Simulation summary

Formula & Space group & System & Method & Remark & Result \\
\hline
La5Ru2 & P-1, #2 & - & BEEF-vdW & - & density of states within about 0.4 eV of the Fermi level 1.035 states/eV per atom \\
Au3Ag2In & P-6m2, #187 & (11-20) surface, 7.4 Å thick & HSE06 & doubtful: it includes the strain energy of another functional's geometry & surface energy 0.71 J/m² \\